First-principles data

With r²SCAN, we obtain for K2YO6I (space group Fm-3m) a conduction-band effective mass of 0.55 m0.